Computed values

When an O atom (bonded to 3 In and 1 Ga; to 2 In, 1 Ga and 1 Zn without the defect; 3.57 Å from the defect) at an O vacancy (charge 0; the missing O was bonded to 2 In and 1 Zn; nearest metals In at 1.8 Å, Zn at 2.2 Å, In at 2.5 Å, Ga at 3.3 Å and In at 3.6 Å) in InGaZnO₄ in a low-density amorphous state at 4.75 g/cm³ is calculated with DFT-r2SCAN (remark: such values missed their lab check; a learned potential made the glass; includes a lasting rearrangement of the glass), the ¹⁷O QCC (C_Q) is 2.47 MHz and the ηQ is 0.33.
We ran r²SCAN with HSE06 band edges on interstitial As in B4C (Cm) (remark: a lower state may be missing; a charge may not be stable; an unsure finite-size correction; the host's gap may be too narrow; the guest may have taken a host atom's site) and found that its trap level Et − Ev (2+/3+) is 0.29 eV and its trap depth Ec − Et (2+/3+) is 3.50 eV.
When the bare (100) facet of MnO (A = 1.35 nm² per surface cell) is calculated with r²SCAN+rVV10, the highest occupied energy level of the slab with respect to vacuum is -3.93 eV and the CBM of the slab vs. vacuum is -2.21 eV.
When the OH⁻-induced splitting of the Si–N bond of the water-solvated silicon nitride cluster Si(NH₂)(OH)₂-NHSiH₃ (plus 3 explicit H2O, etchant conc. 1 M, proceeding associatively) is calculated with ωB97M-V/SMD//B3LYP-D4 (remark: this method missed its lab check; probably overstates the barrier, as another protonated group would leave first; ωB97M-V's Si-N barriers are far below those from measured etch rates), the gas-phase electronic contribution to the activation free energy at 25 °C is 98.8 kJ mol⁻¹, the continuum solvation contribution to the Gibbs energy of activation at 25 °C is -63.5 kJ mol⁻¹, the zero-point correction to the Gibbs free energy barrier at 25 °C is 5.9 kJ mol⁻¹, the thermal enthalpy term in the activation free energy at 25 °C is -4.1 kJ mol⁻¹ and the activation entropy term −TΔS‡ at 25 °C is 9.4 kJ mol⁻¹.